At the PW91 level, NaLiTiCoO4 (space group Cm) (+3% shear strain between [001] and [010]) shows a largest local spin magnetic moment μ_spin of 2.517 Bohr magnetons. According to r²SCAN, La2CH2 (space group I-4m2, No. 119) has a calculated energy band gap of 0.0 eV. At the PBEsol level, ordered AlP0.5As0.5 (space group R3m, No. 160) (-1.5% uniaxial strain along [0001]) shows a mean transverse strain ε_trans of 0.333 %. At the PBE+D3(BJ) level, Cd1 Cs1 F2 I1 (space group Pmmm, No. 47) (+0.5% biaxial strain in the (001) plane) shows a calculated E_g^dir of 2.346 eV. At the LDA level, Ni1 Pd1 Si2 (space group Pmn21, No. 31) (+3% uniaxial strain along [001]) shows a calculated energy band gap of 0.0 eV. According to PBE, GaAl2BP4 (space group Pm) has a heat of formation of -0.4 eV atom⁻¹. At the r²SCAN+rVV10 level, Ge1 Si1 Ti1 Zr1 (space group Pm, No. 6) (at 6 GPa) shows an average DOS within approximately ±0.2 eV of the Fermi level of 0.234 states/eV per atom. According to GLLB-SC, O13 Pb4 Sb2 Zr2 (space group Imm2, No. 44) (remark: doubtful) has a harmonic mean of the directional hole effective masses of 1.204 m0.